First-principles data

At the r2SCAN+U level, trigonal Ra₂CePtO₆ (P-3m1, #164) shows a calculated direct band gap of 1.78 eV. At the the study of doping limits (r2SCAN, against HSE06's band edges) level, orthorhombic Cs₂SiP₂ (Ibam, #72) shows an n-type dopability limit below the conduction-band minimum (CBM) of 0.00 eV.